Calculated properties

compound & space group & theory & result \\
\hline
Al4MgSc5 & P4/mmm & DFT-r2SCAN & interband ε2 (3 eV) 12; interband ε2 (5 eV) 6.2 \\
Nb3V8Sb & P3m1 & DFT-r2SCAN & interband ε2 (3 eV) 22; interband ε2 (5 eV) 12 \\
Ba2Zn3Ge5 & Ibam & DFT-r2SCAN & interband ε2 (0.5 eV) 70; interband ε2 (0.75 eV) 38; interband ε2 (1 eV) 29; interband ε2 (1.25 eV) 21; interband ε2 (1.5 eV) 17; interband ε2 (2 eV) 19 \\
CdHZr3 & Pm-3m & DFT-r2SCAN & interband ε2 (0.5 eV) 58; interband ε2 (0.75 eV) 58; interband ε2 (1 eV) 50; interband ε2 (1.25 eV) 44; interband ε2 (1.5 eV) 30; interband ε2 (2 eV) 15 \\
Al4RuSr & Pmma & DFT-r2SCAN & interband ε2 (0.5 eV) 30; interband ε2 (0.75 eV) 23; interband ε2 (1 eV) 15; interband ε2 (1.25 eV) 13; interband ε2 (1.5 eV) 13; interband ε2 (2 eV) 17 \\
Sc2Cu4Ga3 & Cmce & DFT-r2SCAN & interband ε2 (3 eV) 11; interband ε2 (5 eV) 9.2 \\
AgAs2Ni & P-3m1 & DFT-r2SCAN & interband ε2 (3 eV) 11; interband ε2 (5 eV) 7.2 \\
Au4Ba3In4 & Immm & DFT-r2SCAN & interband ε2 (3 eV) 11; interband ε2 (5 eV) 5.1 \\
Ir5RuW2 & Amm2 & DFT-r2SCAN & interband ε2 (0.5 eV) 38; interband ε2 (0.75 eV) 35; interband ε2 (1 eV) 36; interband ε2 (1.25 eV) 35; interband ε2 (1.5 eV) 32; interband ε2 (2 eV) 32 \\
Pd2SbSr & R-3m & DFT-r2SCAN & interband ε2 (3 eV) 5.5; interband ε2 (5 eV) 4.9 \\
Ag4Ga2Zn & Immm & DFT-r2SCAN & interband ε2 (3 eV) 9.3; interband ε2 (5 eV) 3.5 \\
Sc4RhPt3 & P4/mmm & DFT-r2SCAN & interband ε2 (0.5 eV) 33; interband ε2 (0.75 eV) 15; interband ε2 (1 eV) 9.8; interband ε2 (1.25 eV) 6.9; interband ε2 (1.5 eV) 6.4; interband ε2 (2 eV) 6.4 \\
Cu7Ni & Fm-3m & DFT-r2SCAN & interband ε2 (0.5 eV) 166; interband ε2 (0.75 eV) 63; interband ε2 (1 eV) 33; interband ε2 (1.25 eV) 25; interband ε2 (1.5 eV) 17; interband ε2 (2 eV) 14 \\
AuCaPdY & Amm2 & DFT-r2SCAN & interband ε2 (0.5 eV) 35; interband ε2 (0.75 eV) 49; interband ε2 (1 eV) 37; interband ε2 (1.25 eV) 26; interband ε2 (1.5 eV) 14; interband ε2 (2 eV) 12 \\
Sc2TaIr9 & P4/mmm & DFT-r2SCAN & interband ε2 (3 eV) 21; interband ε2 (5 eV) 12 \\
Mg2TiZn3 & P4/mmm & DFT-r2SCAN & interband ε2 (3 eV) 24; interband ε2 (5 eV) 3.4 \\
IrNb2V3 & P63/mmc & DFT-r2SCAN & interband ε2 (0.5 eV) 88; interband ε2 (0.75 eV) 54; interband ε2 (1 eV) 45; interband ε2 (1.25 eV) 38; interband ε2 (1.5 eV) 38; interband ε2 (2 eV) 36 \\
MnNbZr & I4mm & DFT-r2SCAN & interband ε2 (0.5 eV) 56; interband ε2 (0.75 eV) 59; interband ε2 (1 eV) 62; interband ε2 (1.25 eV) 49; interband ε2 (1.5 eV) 39; interband ε2 (2 eV) 25 \\
LaMg8Cu4 & I4/mmm & DFT-r2SCAN & interband ε2 (3 eV) 9.8; interband ε2 (5 eV) 3.5 \\
Al2Pt5Y & I4/mmm & DFT-r2SCAN & interband ε2 (3 eV) 18; interband ε2 (5 eV) 7.8 \\
SrMgZn11 & C2/m & DFT-r2SCAN & interband ε2 (3 eV) 10; interband ε2 (5 eV) 2.9 \\
Ca2CuIr3Si4 & P-4m2 & DFT-r2SCAN & interband ε2 (0.5 eV) 86; interband ε2 (0.75 eV) 57; interband ε2 (1 eV) 47; interband ε2 (1.25 eV) 40; interband ε2 (1.5 eV) 25; interband ε2 (2 eV) 10 \\
Ca5Pd6Sn & Immm & DFT-r2SCAN & interband ε2 (0.5 eV) 97; interband ε2 (0.75 eV) 56; interband ε2 (1 eV) 34; interband ε2 (1.25 eV) 24; interband ε2 (1.5 eV) 14; interband ε2 (2 eV) 8.5 \\
AlLa2Ni3Si4 & P-4m2 & DFT-r2SCAN & interband ε2 (0.5 eV) 44; interband ε2 (0.75 eV) 26; interband ε2 (1 eV) 22; interband ε2 (1.25 eV) 18; interband ε2 (1.5 eV) 18; interband ε2 (2 eV) 16 \\